{"formula": "InGaZnO4 (amorphous)", "case": "hydroxyl's H at interstitial H (charge -1; with two electrons trapped on metals)", "xc": "LAK on r2SCAN geometries", "remark": "such values missed their lab check, which had only other elements; a learned potential made the glass; some sites may ionize in a larger cell; some sites aren't minima in HSE06; most sites include a lasting rearrangement of the glass; most sites are probably less stable than at charge +1", "size of the quadrupole coupling C_Q of ²H (mean over 63 sites) [MHz]": 0.240, "size of the quadrupole coupling C_Q of ²H (lowest of 63 sites) [MHz]": 0.145, "size of the quadrupole coupling C_Q of ²H (highest of 63 sites) [MHz]": 0.308, "scatter (1σ) of the size of the quadrupole coupling C_Q of ²H (over 63 sites) [MHz]": 0.039, "size of the quadrupole coupling C_Q of ²H (mean over the 4 sites where its O is bonded to 2 Ga) [MHz]": 0.216, "size of the quadrupole coupling C_Q of ²H (mean over the 3 sites where its O is bonded to 2 Ga and 1 Zn) [MHz]": 0.254}
{"formula": "low quartz (SiO2)", "case": "Al replacing Si paired with the F interstitial (Al_{Si}–F_{i}), charge +1, spin 1/2, about C1 symmetry, nucleus: Si with 4 O at 1.60 to 1.62 Å, 3.63 Å from the atom with the most spin", "xc": "PBEsol on HSE06 geometries", "remark": "a lower, rearranged state exists; HSE06, which gave the structure, may spread the hole too far; the isotropic part lacks core polarization", "isotropic ²⁹Si hyperfine coupling a [MHz]": 9.79, "axial ²⁹Si hyperfine coupling b (A∥ = a + 2b) [MHz]": -0.42}
{"formula": "reaction Ru(PhEt)(chd)* + O* → Ru(cyclo[C(CHCH3)CHCHCHCHCH])(chd)* + OH* on Ru(10-11)", "case": "PhEt: ethylbenzene, chd: 1,3-cyclohexadiene", "xc": "optB88-vdW//rev-vdW-DF2", "remark": "this method puts whole depositions too far uphill", "reaction energy (each species adsorbed separately) [eV]": -2.73}
{"formula": "Pbcn HfO2 (110) slab in vacuum (4 cation layers)", "case": "indexed on a 4.9 × 5.7 × 5.2 Å cell, with 3 H2O taken up on each face per 39 Å² cell", "xc": "one-shot HSE06 on r2SCAN+rVV10 orbitals and geometries", "remark": "not checked against measurements", "energy relative to the bulk monoclinic (P21/c) phase and free H2O at 0 K [meV per cation]": -7.0, "energy of the crystal that it was cut from relative to the bulk monoclinic (P21/c) phase [meV per cation]": 65.4}